With PBEsol on HSE06 geometries, we obtain for a pair made of a Si atom occupying a Hf lattice site and an In atom occupying a Hf lattice site (SiHf–InHf) in monoclinic HfO₂ [P2₁/c] (charge 0, spin 1/2, about C1 symmetry, nucleus: Hf with 7 O at 2.03 to 2.25 Å, 2.22 Å from the atom with the most spin) (remark: a lower, rearranged state exists) a net spin on the atom (in its Voronoi cell) of -0.009 electrons.

Calculations on a pair made of a vacant O site and a Cl atom occupying an O lattice site (VO–ClO) in monoclinic ZrO₂ [P2₁/c] (charge 0, spin 1/2, on the O site with 3 Zr at a mean 2.09 Å and the O site with 3 Zr at a mean 2.09 Å, about C1 symmetry, nucleus: Zr with 7 O at 2.06 to 2.25 Å, 3.36 Å from the atom with the most spin) with r²SCAN on HSE06 geometries yield a net spin on the atom (in its Voronoi cell) of 0.023 electrons.

Calculations on a pair made of a Mg atom occupying a Si lattice site and an Al atom occupying a Si lattice site (MgSi–AlSi) in 4H-SiC [P6₃mc] (4H polytype, charge 0, spin 3/2, on the hexagonal site of Si and the quasi-cubic site of Si, about Cs symmetry, nucleus: C with 3 Si at 1.86 Å and 1 Mg at 2.13 Å, 3.42 Å from the atom with the most spin, mean of 2 alike) with r²SCAN on HSE06 geometries yield a net spin on the atom (in its Voronoi cell) of 0.400 electrons.